When N at the O position in zincite (OZn) (4.17% N substitution) is calculated with DFT-PBEsol, the cell spin magnetic moment is 0.979 μ_B and the largest on-site spin moment is 0.254 μ_B.

When Hg at the Ga position (site 1 of 2) in trigonal AlAs3BGa [P3m1] (substitution level 1/6) is calculated with DFT-PBE, the lattice constant a is 3.825 angstrom, the lattice constant c is 19.45 angstrom, the average distance from the dopant site to its 4 nearest neighbors is 2.572 angstrom and the volumetric strain based on volume per atom is 0.849 %.

When triclinic Al4Li9 [P-1] is calculated with DFT-PBEsol, the E_f is -0.2 eV/atom.

We ran DFT-PBEsol on the (010) surface of orthorhombic BaCl2 [Pnma] (9.4 Å film) and found that its computed smallest direct gap is 5.035 eV.

When the (100) surface of orthorhombic PtRu [Pmn21] (film thickness 6.8 Å) is calculated with DFT (r2SCAN), the work function is 4.9 eV.

When the (11-20) surface of alpha-GeTe [R3m] (8.3 Å film) is calculated with DFT (r2SCAN), the IP is 4.7 eV.

We ran DFT-PBE on the (11-20) surface of CoFe [P-6m2] (7.4 Å film) (remark: doubtful) and found that its surface energy per unit area is 3.4 J/m2.

When the (100) surface of LiNiP [P4/nmm] (3.7 Å film) is calculated with DFT-PBE, the DOS within ~0.2 eV of E_F is 0.488 states/eV per atom.